compound  symmetry  case  theory  remark  result
Sr₄ZnCdGe₄O₂S₁₂  P4̄, No. 81  -  LDA  doubtful: it includes the strain energy of another functional's geometry  mixing enthalpy with respect to P4̄21m Sr₂ZnGe₂OS₆ and P4̄21m Sr₂CdGe₂OS₆ 0.866 meV atom⁻¹
TiCo₄Al₃ intermetallic  I4/mmm, No. 139  neutral Co on the Al site (Co_Al) (site 2 of 2), 32 atoms per supercell, pure elements as reference  PBEsol  -  defect formation energy 1.86 eV
molybdenum manganese gallium carbide (MoMnGaC)  P3̄m1, No. 164  (112̄0) surface, film thickness 4.4 Å  HSE12  -  calculated VBM–CBM gap 0.00 eV
hafnium niobium carbide (HfNb₂C₃)  P3̄m1, No. 164  Ti on the Nb site (Ti_Nb), on 1 of 8 sublattice sites  HSE06  -  energy of substitution -0.70 eV